## gas-phase dissociative electron attachment e⁻ + As(OH)(OiPr)2 → As(OiPr)2 + OH⁻
r²SCAN-D4//ωB97X-D3(BJ) results
remark: not checked against measurements
E$_{th}$ (thermochemical, 0 K): 2.15 eV

## clean Pt(111) surface, surface Pt atom (bonded to 9 Pt, and to Cl of the adsorbate; 0.1 Å above the adsorbate-free surface's top heavy atom) beside reacted ClF3 (split into ClF (on Pt) and 2 × F (on Pt)), surface coverage 0.94 nm⁻²
r²SCAN+rVV10 results
remark: other products may be lower
smallest bond length d(Pt–Pt): 2.79 Å
maximum Pt–Pt bond length: 2.85 Å
Pt–Cl bond length to the adsorbate: 2.33 Å

## hexagonal La$_{2}$O$_{3}$, Si$_{\mathrm{La}}$–N$_{\mathrm{O}}$ complex, charge -2, at a 6-fold site of O, C1 but nearly Cs symmetry, local vibrational mode: the 2nd highest of 3, mainly a stretch of O-Si
PBEsol at r²SCAN's lattice results
remark: its lab check passed, but had no case like this
harmonic vibrational wavenumber: 577 cm-1

## Zn$_{0.67}$Mg$_{0.33}$O (wurtzite), Si content 4.17% of cation sites, compensating cation vacancies 4.17% of cation sites, σ = 0, monodomain, single SQS configuration, Zn$_{28}$Mg$_{16}$Si$_{2}$O$_{48}$
DFT (LDA) results
remark: the same calculation in r2SCAN+rVV10 missed its lab check
piezo coefficient d33: 17.3 pm/V
piezo coefficient d31: -7.3 pm/V
piezo coefficient d15: -11.3 pm/V
effective thin-film piezoelectric constant d33,f, clamped in plane, along c: 9.02 pm/V

## amorphous indium zinc oxide with an atomic In:Zn ratio of 5:1, O atom (bonded to 4 In; 3.11 Å from the defect) at an O vacancy (charge 0; the missing O was bonded to 3 In and 1 Zn; nearest metals In at 2.0 Å, In at 2.2 Å, In at 2.5 Å, Zn at 3.3 Å and In at 3.5 Å)
DFT-r2SCAN results
remark: not checked against measurements; a learned potential made the glass; it may ionize in a larger cell; with the core hole its sign may differ
initial-state O 1s core-level binding energy shift relative to the O average in the defect-free film: -0.29 eV
initial-state contribution to the O 1s binding energy shift, referenced to the same atom with no defect present: 0.10 eV

## Sr and Zr co-doped wurtzite AlN (25% and 25% of cation sites, respectively), zero external stress, single Al$_{24}$Sr$_{12}$Zr$_{12}$N$_{48}$ SQS cell, lowest-lying free (unconstrained) switching path found, 48-f.u. cell
DFT-r2SCAN results
remark: not checked against measurements; the path passes a structure below both polar states
polarisation switching barrier: 12.9 meV per formula unit

## the reaction RhCl(PF3)2* → RhCl(PF3)* + PF3* on Rh(111) precovered with 6.4 CH3 per nm², 1.57 nm² cell
harmonic transition-state theory on optB88-vdW//rev-vdW-DF2 results
remark: the same calculation in rev-vdW-DF2 missed its lab check on clean surfaces' barriers; the barrier may be too high, as the path starts above the reactants' lowest state; any barrier to entering the layer is left out; may be too fast, as any rise to the separated fragments isn't counted
log10 of the probability of reaction per impinging gas molecule at 300 °C, provided the layer does not block it: 0.0

## polar o-HfO$_{2}$ co-doped with cation-site Y (3.12%) and anion-site F (1.56%), stress-free, Hf$_{31}$YO$_{63}$F SQS supercell, one configuration
r²SCAN+rVV10 results
mean Born dynamical charge of Y: 3.98 e
mean Born dynamical charge of Hf: 5.19 e
mean Born dynamical charge of O: -2.59 e
mean Born dynamical charge of F: -1.55 e

## zinc blende AlN with Ga on 8.33% of the cation sites and Gd on 8.33% of the cation sites, stress-free, one quasi-random Al40Ga4Gd4N48 cell
DFT-r2SCAN results
remark: not checked against measurements
lattice constant a: 4.460 Å

## Ga vacancy near the interface between Al$_{2}$O$_{3}$ and In$_{0.5}$Ga$_{0.5}$As(110), In$_{0.5}$Ga$_{0.5}$As side of interface 1 (upper (110) face, against Al$_{2}$O$_{3}$), 1.0 Å deep, coordinated by 3 As + 1 O
DFT-HSE06 results
remark: one site in one model; one charge is only metastable; the defect moves or rebonds away from this site; includes a wider rearrangement of the stack; not converged with the cell's size; this method missed its lab check; includes rebonding
total mass-weighted displacement, +3/+2: 9.2 amu^½ Å

## near-interface Si dangling bond with three Si back-bonds at HfSiO$_{4}$/Si(001), 0.5 Å into the Si from interface 2, the lower (001) face of Si against HfSiO4, total charge 0, reaction: Si• + HF → Si-F + H
RPBE results
remark: one path at one site in one model; the released atom ends up bonded, not free; not checked against measurements
forward reaction barrier: 1.14 eV
barrier height for the reverse reaction: 1.47 eV
reaction energy ΔE$_{r}$ (E$_{FS}$ − E$_{IS}$): -0.33 eV

## polar orthorhombic HfO$_{2}$ (space group Pca2_1) with 3.12% of the cations replaced by Sr and 3.12% by W, zero external stress, single Hf$_{30}$SrWO$_{64}$ SQS cell, lowest-lying free (unconstrained) switching path found, 32-f.u. cell
r²SCAN+rVV10 results
V‡ per cation site: 33.40 Å^3
calculated energy gap (at the transition state): 3.28 eV